Calculations on a Pd dopant on a Si site in β-Si3N4 (No. 176) (net spin 3 μB at charge -1 and 2 μB at charge -2) with HSE06 + one-dimensional multiphonon theory (remark: the spin is unsure; from an extrapolated curve; other routes probably dominate; such values missed their lab check badly, and real capture can be far faster) yield a direct NMP hole capture cross section, 300 K, charge state -2 of 7e-23 cm², a direct NMP hole capture cross section, 150 K, charge state -2 of 3e-23 cm², a direct NMP hole capture cross section, 450 K, charge state -2 of 2.6e-22 cm², a C_p (300 K, direct multiphonon capture, defect charge q = -2 before capture) of 8.1e-16 cm³/s and an E_a of the hole-capture cross-section σ_p(T) around 300 K (initial charge state q = -2) of 0.06 eV.
Calculations on a pair made of a substitutional N impurity and a vacancy in Si-I (net spin 0 μB at charge +1 and 1 μB at charge 0) with HSE06 + one-dimensional multiphonon theory (remark: from an extrapolated curve; such values missed their lab check badly, and real capture can be far faster) yield a direct NMP hole capture cross section, 300 K, charge state 0 of 2.1e-14 cm², a direct NMP hole capture cross section, 150 K, charge state 0 of 3.1e-14 cm², a direct NMP hole capture cross section, 450 K, charge state 0 of 1.5e-14 cm², a C_p (300 K, direct multiphonon capture, defect charge q = 0 before capture) of 3.2e-07 cm³/s and an E_a of the hole-capture cross-section σ_p(T) around 300 K (initial charge state q = 0) of -0.02 eV.
With r2SCAN + one-dimensional multiphonon theory with HSE06 coupling, we obtain for an Os dopant on a Si site in 4H-SiC (on the quasi-cubic site of Si, net spin 1 μB at charge +1 and 0 μB at charge 0, in a metastable form at charge 0) (remark: other routes probably dominate; such values missed their lab check badly, and real capture can be far faster) an electron-capture cross section of the +1 charge state at 300 K, direct multiphonon process of 1.1e-24 cm².
With HSE06 + one-dimensional multiphonon theory, we obtain for a Ge dopant on a N site in hexagonal GaN (net spin 1 μB at charge 0 and 0 μB at charge -1) (remark: other routes probably dominate; such values missed their lab check badly, and real capture can be far faster) an electron-capture cross section of the 0 charge state at 300 K, direct multiphonon process of 9.8e-22 cm², an electron-capture cross section of the 0 charge state at 150 K, direct multiphonon process of 4.4e-22 cm², an electron-capture cross section of the 0 charge state at 450 K, direct multiphonon process of 2.4e-21 cm², a nonradiative electron capture coefficient at 300 K, direct multiphonon emission, for a center initially in charge state 0 of 2.6e-14 cm³/s and a thermal activation energy of σ_n near 300 K, electron capture at q = 0 of 0.05 eV.
Calculations on a vacancy of O next to a vacancy of O in beta-Ga2O3 (C2/m) (on the O site with 3 Ga neighbours at a mean 1.91 Å and the O site with 4 Ga neighbours at a mean 2.01 Å, net spin 1 μB at charge +3 and 0 μB at charge +2, in a metastable form at charge +2) with r2SCAN + one-dimensional multiphonon theory with HSE06 coupling (remark: one charge is never the lowest (negative U); the pair isn't bound at some charges; the host also self-traps holes; the repulsion is overstated; such values missed their lab check badly, and real capture can be far faster) yield a direct NMP hole capture cross section, 300 K, charge state +2 of 2.1e-24 cm².
Calculations on a pair made of the H interstitial and the N interstitial in monoclinic HfO2 (No. 14) (net spin 1 μB at charge +3 and 0 μB at charge +2, in a metastable form at charge +2) with DD-r2SCAN + one-dimensional multiphonon theory with HSE06 coupling (remark: the pair isn't bound at some charges; the host also self-traps holes; the repulsion is overstated; such values missed their lab check badly, and real capture can be far faster) yield a direct NMP hole capture cross section, 300 K, charge state +2 of 9.2e-21 cm².
Calculations on a substitutional Nb impurity in diamond-cubic Ge (No. 227) (net spin 1 μB at charge 0 and 2 μB at charge -1) with DD-r2SCAN + one-dimensional multiphonon theory with HSE06 coupling (remark: other routes probably dominate; such values missed their lab check badly, and real capture can be far faster) yield a direct NMP hole capture cross section, 300 K, charge state -1 of 8.1e-19 cm².
Calculations on a Mn dopant on a Ga site in InGaZnO4 (No. 10) (with its cations ordered, net spin 4 μB at charge 0 and 5 μB at charge -1) with HSE06 + one-dimensional multiphonon theory (remark: from an extrapolated curve; other routes probably dominate; such values missed their lab check badly, and real capture can be far faster) yield a direct NMP hole capture cross section, 300 K, charge state -1 of 1.9e-20 cm², a direct NMP hole capture cross section, 150 K, charge state -1 of 2.3e-21 cm², a direct NMP hole capture cross section, 450 K, charge state -1 of 1.4e-19 cm², a C_p (300 K, direct multiphonon capture, defect charge q = -1 before capture) of 1.6e-13 cm³/s and an E_a of the hole-capture cross-section σ_p(T) around 300 K (initial charge state q = -1) of 0.12 eV.
With DD-r2SCAN + one-dimensional multiphonon theory with HSE06 coupling, we obtain for an Ir dopant on an Al site in alpha-Al2O3 (No. 167) (net spin 1 μB at charge -3 and 0 μB at charge -4) (remark: one charge is never the lowest (negative U); an unsure charge correction; one vibration describes it poorly; the repulsion is overstated; such values missed their lab check badly, and real capture can be far faster) an electron-capture cross section of the -3 charge state at 300 K, direct multiphonon process of 6.2e-20 cm².
With DD-r2SCAN + one-dimensional multiphonon theory with HSE06 coupling, we obtain for a pair made of an As dopant on a Si site and the H interstitial in alpha-quartz SiO2 (net spin 1 μB at charge +1 and 0 μB at charge 0, in a metastable form at charge 0) (remark: one charge is never the lowest (negative U); depends on where the coupling is taken; such values missed their lab check badly, and real capture can be far faster) a direct NMP hole capture cross section, 300 K, charge state 0 of 3.7e-22 cm².
Calculations on a Ge dopant on a Zr site in baddeleyite (ZrO2) (net spin 0 μB at charge 0 and 1 μB at charge -1) with HISS + one-dimensional multiphonon theory with HSE06 coupling (remark: one charge is never the lowest (negative U); from an extrapolated curve; near or past the s-wave limit, so it only shows fast capture; such values missed their lab check badly, and real capture can be far faster) yield an electron-capture cross section of the 0 charge state at 300 K, direct multiphonon process of 4.4e-15 cm².